DFT results

| Compound | Symmetry | Case | Method | Remark | Result | observed |
|---|---|---|---|---|---|---|
| HgPb3Se2Te2 | Cmmm | -2.4% biaxial strain in the (010) plane | vdW-DF2 | - | volume per atom 33.8 Å^3/atom | - |
| AlCu2GaS4 | I-4 | +3% uniaxial strain along [110] | vdW-DF3-opt2 | - | CBM effective mass 0.18 m0 | - |
| PuGe | Pnma | +1.5% biaxial strain in the (100) plane | GGA-PBEsol | - | volume per atom 22.4 Å^3/atom | - |
| Pd2PtSc | P4/mmm | - | SevenNet-0 (machine-learned potential) | - | lowest zone-center optical phonon frequency (negative if imaginary) 77.26 cm^-1 | - |
| Ba3SrO4 | Amm2 | - | HSE | - | computed band gap 3.02 eV | - |
| CuIr3La4 | Pmm2 | - | PET-OMat-S (machine-learned potential) | - | formation energy -0.61 eV per atom | - |
| Ga2Se4Zn | Fd-3m | -4.5% uniaxial strain along [110], other dimensions held | r2SCAN0 | - | computed band gap 1.99 eV | unstrained Ga2Se4Zn (phase not stated): band gap 2.2 eV (298 K, approximate value) |
| Pb4Se4TeZn | I4mm | - | GGA-PBEsol | doubtful: the gap is so narrow that the bands may be crossed or inverted | computed band gap 0.10 eV | - |
| Cu3Ni4 | I4/mmm | - | r²SCAN | doubtful; without LO-TO splitting | highest Γ-point phonon frequency 269 cm^-1 | - |
| AlCrLa2O6 | P4/mmm | - | mTASK | not the ground state | highest spin moment of any atom 2.956 μB | - |
| K2O6TiZr | Cm | +1.6% uniaxial strain along [100] | r2SCAN+rVV10 | doubtful | reciprocal of the direction-averaged inverse hole effective mass 4.641 m0 | - |
| ordered Mg0.4Zn0.6S | I-4m2 | - | GGA-PBEsol | - | CBM effective mass 0.20 m0 | - |